vanadium arsenide (P6_3/mmc) by r2SCAN+rVV10 -> modulus of rigidity 67 GPa, modulus of elasticity in tension 168 GPa
In2Be3Si6O18 (P6/mcc) by r2SCAN meta-GGA -> modulus of rigidity 67 GPa, modulus of elasticity in tension 179 GPa
NbTaO5 (Pnma) by r2SCAN meta-GGA -> modulus of rigidity 60 GPa, modulus of elasticity in tension 163 GPa
Pd3Se6S2 (R-3) by r2SCAN+rVV10 -> modulus of rigidity 24 GPa, modulus of elasticity in tension 64 GPa
PdBa3Ge2 (Cmcm) by r2SCAN meta-GGA -> modulus of rigidity 12 GPa, modulus of elasticity in tension 33 GPa
diniobium carbide (P-3m1) by r2SCAN meta-GGA -> modulus of rigidity 96 GPa, modulus of elasticity in tension 252 GPa
IrLaSrH6Te (P2/m) by r2SCAN meta-GGA -> modulus of rigidity 32 GPa, modulus of elasticity in tension 80 GPa
Cs2HfO3 (Cmcm) by r2SCAN+rVV10 -> modulus of rigidity 11 GPa, modulus of elasticity in tension 30 GPa
CdZnGaAlSbAsS2 (P21) by r2SCAN meta-GGA -> modulus of rigidity 31 GPa, modulus of elasticity in tension 80 GPa
RuWV6 (I4/mmm) by r2SCAN meta-GGA -> modulus of rigidity 86 GPa, modulus of elasticity in tension 228 GPa
Cr8Se13 (C2/m) by r2SCAN meta-GGA -> modulus of rigidity 28 GPa, modulus of elasticity in tension 69 GPa
MoV3C3 (I-43m) by r2SCAN meta-GGA -> modulus of rigidity 177 GPa, modulus of elasticity in tension 432 GPa
ReGaSi (Fdd2) by r2SCAN+rVV10 -> modulus of rigidity 126 GPa, modulus of elasticity in tension 319 GPa
Hf4Ta2TlB8Bi (Imm2) by DFT (PBEsol) -> modulus of rigidity 57 GPa, modulus of elasticity in tension 151 GPa
Ni7Sr14O27 (P321) by r2SCAN meta-GGA -> modulus of rigidity 57 GPa, modulus of elasticity in tension 147 GPa
TaTi2B6 (P6/mmm) by r2SCAN meta-GGA -> modulus of rigidity 258 GPa, modulus of elasticity in tension 592 GPa
MoV2O7 (Pa-3) by r2SCAN meta-GGA -> modulus of rigidity 37 GPa, modulus of elasticity in tension 97 GPa
Al3Ac3Y2O12 (Ia-3d) by r2SCAN meta-GGA -> modulus of rigidity 69 GPa, modulus of elasticity in tension 178 GPa
Li2H4TeO6 (P1) by r2SCAN+rVV10 -> modulus of rigidity 32 GPa, modulus of elasticity in tension 81 GPa
Ti5NaO10 (P2/m) by r2SCAN meta-GGA -> modulus of rigidity 63 GPa, modulus of elasticity in tension 165 GPa
Nb4CN3 (P-6m2) by r2SCAN meta-GGA -> modulus of rigidity 200 GPa, modulus of elasticity in tension 495 GPa
copper metaphosphate (P2/c) by r2SCAN+U+rVV10 -> modulus of rigidity 23 GPa, modulus of elasticity in tension 60 GPa
ZnBeCo2 (P4/mmm) by r2SCAN meta-GGA -> modulus of rigidity 85 GPa, modulus of elasticity in tension 217 GPa
AgMg2BaKAs3 (P6_3mc) by DFT (PBEsol) -> modulus of rigidity 19 GPa, modulus of elasticity in tension 49 GPa
AuAgY2O4 (P-6m2) by r2SCAN meta-GGA -> modulus of rigidity 29 GPa, modulus of elasticity in tension 81 GPa
W3Zn3O8 (R3m) by r2SCAN meta-GGA -> modulus of rigidity 78 GPa, modulus of elasticity in tension 207 GPa
IrLaK3O6 (R-3c) by DFT (PBEsol) -> modulus of rigidity 26 GPa, modulus of elasticity in tension 66 GPa
Y2SiBr2 (P-3m1) by r2SCAN+D4 -> modulus of rigidity 15 GPa, modulus of elasticity in tension 38 GPa
PdNbAs8 (P-31c) by r2SCAN+rVV10 -> modulus of rigidity 68 GPa, modulus of elasticity in tension 168 GPa
andalusite (Al2SiO5) by r2SCAN meta-GGA -> modulus of rigidity 98 GPa, modulus of elasticity in tension 244 GPa; vs experiment: shear modulus 100.4 GPa (andalusite, single crystal, Voigt average from single-crystal constants, Brillouin scattering); Al2SiO5 (sillimanite, Pnma): Young's modulus 235.9 GPa
Li6Zn6V5SbO24 (P1) by DFT (PBEsol) -> modulus of rigidity 22 GPa, modulus of elasticity in tension 59 GPa
SnMgNa2Se4 (P4/nbm) by r2SCAN+rVV10 -> modulus of rigidity 9 GPa, modulus of elasticity in tension 26 GPa